Computed values

cubic antiperovskite Na3SeH / r2SCAN / isotropic shear modulus μ (Hill approximation) 23.79 GPa / Young's modulus E in the Hill approximation 56.36 GPa / c11 64.08 GPa / c12 12.65 GPa / c44 22.58 GPa / Poisson's ratio from the Hill-averaged bulk and shear moduli 0.185
Sc4Al3N7 (space group Cm), oxygen dopant on a nitrogen site (site 4 of 7), 1 in 21 / MACE-MPA-0 (machine-learned potential) / substitution energy E_sub -3.31 eV
ordered Zn0.5Mg0.25Cd0.25S0.75Se0.25 (space group Pm) / PET-OMat-S (machine-learned potential) / bulk modulus B 57 GPa
Pb4Sn2S3Te3 (space group P3m1), Ga substituting for Sn (next to 3 S and 3 Te), 1 in 6 / HSE06 (remark: doubtful: it includes the strain energy of another functional's geometry) / substitution energy E_sub 0.51 eV
Au5Cu(10-10) (space group P-62m), 17.0 Å film / HSE06 / work function Φ 4.90 eV
Ruddlesden–Popper Sr3Ti2O7 (space group I4/mmm), magnesium dopant on a titanium site, 1 in 8 / PET-OMat-S (machine-learned potential) / substitution energy E_sub 5.51 eV
ordered Ge2.5Si4.5C (space group Pm), indium dopant on a silicon site (site 4 of 9), 1 in 18 / r2SCAN / a 6.460 Å / b lattice parameter 3.721 Å / c 12.47 Å / mean distance between the dopant and its 4 nearest neighbours 2.527 Å / relative variation of the volume per atom 1.707 %
WNi2 (space group P6/mmm) / MACE-MPA-0 (machine-learned potential) / bulk modulus B 268 GPa
Fe5Si3 (space group Im-3m), manganese dopant on an iron site (next to 8 Fe), 20% Mn / PBEsol / a 5.487 Å / mean distance between the dopant and its 8 nearest neighbours 2.376 Å / relative variation of the volume per atom 0.244 %
BaMgAu2Ga(100) (space group I-4m2), 4.4 Å film / r²SCAN+SOC (remark: doubtful) / DOS near E_F (about ±0.2 eV) 0.464 states/eV per atom
ScZr2Fe (space group P4mm) / PBEsol / DOS near E_F (about ±0.4 eV) 1.043 states/eV per atom
RbZn4P3 (space group R-3m) / vdW-DF-cx / computed largest gap near E_F 0.452 eV / computed ε(lowest unoccupied) − ε(highest occupied) 0.452 eV
perovskite YFeO3(001), 7.7 Å film / r2SCAN / max. atomic spin moment m_s 4.068 μB
Y8GeSe3S3 (space group R-3m), neutral S vacancy, 30-atom cell, from the pure elements / r2SCAN / formation enthalpy 4.97 eV
Y2SnC(11-20) (space group R-3m), 5.4 Å film / r²SCAN+D3(BJ) / E_surf 1.54 J/m²
Li6SnSi2F18 (space group P3) / evGW0@PBEsol / computed bandgap 11.67 eV
AlB6N7 (space group C2) / HSE06 / computed largest gap near E_F 5.298 eV / computed ε(lowest unoccupied) − ε(highest occupied) 5.298 eV
NbS (space group P-6m2), selenium dopant on a sulfur site, 3.7% Se / r2SCAN / DOS near E_F (about ±0.4 eV) 0.587 states/eV per atom
Mo4GaSe8 (space group I-4m2), tellurium dopant on a selenium site (3-fold site), 1 in 16 / BEEF-vdW (remark: doubtful: the cells may differ in a second way, such as a distortion that only some of them made, so their differences needn't come from the stated change) / DOS near E_F (about ±0.4 eV) 0.397 states/eV per atom / spin polarization around the Fermi energy -11.72 % / total spin moment per cell 1.938 μB / max. atomic spin moment m_s 0.232 μB
NiCu2Zn3(110) (space group P4/mmm), 5.6 Å film / PBEsol (remark: doubtful) / DOS near E_F (about ±0.2 eV) 0.395 states/eV per atom
ScBiSb2Te6 (space group Cm), neutral Sb vacancy (site 2 of 2), 30-atom cell, from the pure elements / r2SCAN (remark: doubtful: it includes the strain energy of another functional's geometry) / formation enthalpy 1.54 eV
CdCN2 (space group R-3m), scandium dopant on a cadmium site, 1 in 13 / optB86b-vdW (remark: doubtful: it includes the strain energy of another functional's geometry) / substitution energy E_sub -3.56 eV
VFePt2(100) (space group Pmmn), 6.4 Å film / r2SCAN (remark: doubtful: it includes the strain energy of another functional's geometry) / E_surf 1.92 J/m²
Sr2MnNi3Ge4 (space group C222) / PBEsol+DMFT / largest long-lived d-shell local moment in the paramagnetic state 2.982 μB / max. instantaneous d moment 3.282 μB
Sc2PdAg (space group P4/mmm), neutral Sc-on-Ag antisite, 32-atom cell / HSE06 (remark: doubtful: the average over energy may be far from the value at the Fermi level itself, and can even change the other way) / DOS near E_F (about ±0.4 eV) 0.557 states/eV per atom
Mg2Zn6S7Se (space group Pm), P substituting for S (site 1 of 7), 1 in 14 / DSH / computed ε(lowest unoccupied) − ε(highest occupied) 0.000 eV
ordered Cd0.8Zn0.2Se(11-20) (space group R3m), 6.3 Å film / LDA / electron affinity χ 4.32 eV
Sc3Al3SiN5 (space group Cm), close pair / r2SCAN (remark: doubtful: it includes the strain energy of another functional's geometry) / pair association energy (negative favors association) -5.180 eV
Ti2Ni3Cu(11-20) (space group P-3m1), 8.3 Å film / r2SCAN / average nearest-neighbor distance ⟨d_NN⟩ 2.410 Å / extent of the slab's atomic coordinates along the surface normal 6.346 Å / minimum nearest-neighbour distance 2.354 Å
La3Y2Sn3 (space group P6_3/mcm) / LDA / DOS near E_F (about ±0.4 eV) 0.953 states/eV per atom
Ca2IrRhAl (space group Imm2) / r²SCAN-L / computed bandgap 0.00 eV
CoPt7 (space group Fm-3m) / r2SCAN / a 7.820 Å